Calculated properties

Within r²SCAN shifted to the HSE06 gap, Li3Mg2NpS6 (C2/m) is found to have a refractive index n for 589 nm light polarised normal to (001) of 2.55, a refractive index n$_{b}$ at 589 nm of 2.70 and a refractive index along the a axis at 589 nm of 2.71.

Ca$_{2}$O$_{6}$PtPu (C2/m, monoclinic) was studied in r²SCAN shifted to the HSE06 gap, where its refractive index at 589 nm nearly normal to the bc plane equals 2.42, its index of refraction at 589 nm for light polarized 6° from the c-axis equals 2.89 and its refractive index n$_{b}$ at 589 nm equals 3.42.

Within r²SCAN+rVV10 shifted to the HSE06 gap, ZnSnGe2Cl8 (P-1) is found to have a refractive index for 589 nm light polarised at an angle of 43° to the a-axis of 2.09, a n (λ = 589 nm, E at 24° to b) of 2.12 and an index of refraction at 589 nm for light polarized 32° from the c-axis of 2.19.

Within r²SCAN+U shifted to the HSE06 gap, La3Co2O9 (Cc) is found to have a refractive index n$_{b}$ at 589 nm of 3.07, a refractive index at 589 nm nearly normal to the bc plane of 3.22 and an index of refraction at 589 nm for light polarized 6° from the c-axis of 3.55.

LaLiO$_{4}$Si (P2$_{1}$/c, monoclinic) was studied in r²SCAN shifted to the HSE06 gap, where its refractive index n$_{b}$ at 589 nm equals 1.72, its n (E ∥ c, λ = 589 nm) equals 1.74 and its refractive index along a* (λ = 589 nm) equals 1.76. Measurements on LaLiO4Si (hexagonal, nepheline type) find a refractive index of 1.87 (at 589 nm, in the basal plane) and a refractive index of 1.843 (at 589 nm, along c).

MnS$_{6}$Ta$_{2}$ (C2/m, monoclinic) was studied in r²SCAN+rVV10 shifted to the HSE06 gap, where its n (λ = 589 nm, E at 3° to b) equals 3.16, its refractive index for 589 nm light polarised at an angle of 4° to the a-axis equals 3.18 and its refractive index at 589 nm approximately along c* equals 3.70.

Within r²SCAN shifted to the HSE06 gap, LaO$_{6}$SbSr$_{2}$ (P2$_{1}$/c, monoclinic) is found to have a refractive index at 589 nm approximately along c* of 1.90, a refractive index n$_{b}$ at 589 nm of 1.92 and a refractive index for 589 nm light polarised at an angle of 9° to the a-axis of 1.92.

BaF$_{5}$ISn$_{2}$ (Pmma, orthorhombic) was studied in r²SCAN shifted to the HSE06 gap, where its refractive index along the a axis at 589 nm equals 2.21, its refractive index n$_{b}$ at 589 nm equals 2.13 and its n (E ∥ c, λ = 589 nm) equals 1.98.

Within r²SCAN shifted to the HSE06 gap, Na2CuAuF8 (P-1) is found to have an index of refraction at 589 nm for light polarized 47° from the c-axis of 1.41, a refractive index for 589 nm light polarised at an angle of 38° to the a-axis of 1.70 and a n (λ = 589 nm, E at 45° to b) of 1.72.

C40H34N4 (P-1) was studied in r²SCAN+rVV10 shifted to the HSE06 gap, where its index of refraction at 589 nm for light polarized 38° from the c-axis equals 1.67, its n (λ = 589 nm, E at 42° to b) equals 2.43 and its refractive index for 589 nm light polarised at an angle of 35° to the a-axis equals 5.07.

CsErO$_{7}$P$_{2}$ (P2$_{1}$/c, monoclinic) was studied in r²SCAN shifted to the HSE06 gap, where its refractive index for 589 nm light polarised at an angle of 23° to the a-axis equals 1.59, its refractive index n$_{b}$ at 589 nm equals 1.60 and its index of refraction at 589 nm for light polarized 37° from the c-axis equals 1.61.

Within r²SCAN+rVV10 shifted to the HSE06 gap, Na4Ge2Te5 (P-1) is found to have an index of refraction at 589 nm for light polarized 35° from the c-axis of 3.01, a refractive index for 589 nm light polarised at an angle of 40° to the a-axis of 3.32 and a n (λ = 589 nm, E at 55° to b) of 3.58.

HfP$_{2}$S$_{8}$ (C2/m, monoclinic) was studied in r²SCAN+rVV10 shifted to the HSE06 gap, where its refractive index n$_{b}$ at 589 nm equals 2.36, its refractive index for 589 nm light polarised at an angle of 37° to the a-axis equals 2.56 and its index of refraction at 589 nm for light polarized 42° from the c-axis equals 2.83.

Al$_{2}$O$_{7}$RaSb$_{2}$ (R32, rhombohedral) was studied in r²SCAN shifted to the HSE06 gap, where its n(E ⊥ c) at 589 nm equals 1.88 and its n (E ∥ c, λ = 589 nm) equals 1.79.

Within r²SCAN+rVV10 shifted to the HSE06 gap, TbInSnCl6 (P312) is found to have a n(E ⊥ c) at 589 nm of 2.04 and a n (E ∥ c, λ = 589 nm) of 1.99.

BiMoO4Cl (C2/m) was studied in r²SCAN shifted to the HSE06 gap, where its refractive index n$_{b}$ at 589 nm equals 2.09, its index of refraction at 589 nm for light polarized 4° from the c-axis equals 2.16 and its refractive index at 589 nm nearly normal to the bc plane equals 2.24.

Within r²SCAN+rVV10 shifted to the HSE06 gap, (NH$_{4}$)$_{2}$Pd(C$_{2}$O$_{4}$)$_{2}$·2H$_{2}$O (P2$_{1}$/c, monoclinic) is found to have a refractive index for 589 nm light polarised at an angle of 21° to the a-axis of 1.50, a refractive index n$_{b}$ at 589 nm of 1.65 and an index of refraction at 589 nm for light polarized 39° from the c-axis of 1.88.

YAgZrS4 (Imma) was studied in r²SCAN shifted to the HSE06 gap, where its refractive index along the a axis at 589 nm equals 2.98, its refractive index n$_{b}$ at 589 nm equals 2.97 and its n (E ∥ c, λ = 589 nm) equals 3.00.

Within r²SCAN shifted to the HSE06 gap, Li$_{4}$NaO$_{6}$Re (C2/m, monoclinic) is found to have an index of refraction at 589 nm for light polarized 34° from the c-axis of 2.21, a refractive index for 589 nm light polarised at an angle of 17° to the a-axis of 2.23 and a refractive index n$_{b}$ at 589 nm of 2.26.

Within r²SCAN shifted to the HSE06 gap, AgCN$_{3}$O$_{2}$ (Pbcm, orthorhombic) is found to have a refractive index along the a axis at 589 nm of 1.87, a refractive index n$_{b}$ at 589 nm of 2.18 and a n (E ∥ c, λ = 589 nm) of 1.61.

Within r²SCAN shifted to the HSE06 gap, BaSn(PO4)2 (C2/m) is found to have a refractive index at 589 nm nearly normal to the bc plane of 1.65, a refractive index n$_{b}$ at 589 nm of 1.65 and an index of refraction at 589 nm for light polarized 6° from the c-axis of 1.69.

Cu3TeS3Br (R3m) was studied in r²SCAN shifted to the HSE06 gap, where its n(E ⊥ c) at 589 nm equals 3.60 and its n (E ∥ c, λ = 589 nm) equals 3.13.

Within r²SCAN shifted to the HSE06 gap, Ca$_{3}$O$_{13}$P$_{4}$ (C2/c, monoclinic) is found to have an index of refraction at 589 nm for light polarized 53° from the c-axis of 1.63, a refractive index n$_{b}$ at 589 nm of 1.64 and a refractive index for 589 nm light polarised at an angle of 35° to the a-axis of 1.66.

STe (P1, triclinic) was studied in r²SCAN+rVV10 shifted to the HSE06 gap, where its refractive index at 589 nm nearly normal to the ac plane equals 4.16, its refractive index for 589 nm light polarised at an angle of 11° to the a-axis equals 4.40 and its index of refraction at 589 nm for light polarized 12° from the c-axis equals 5.14.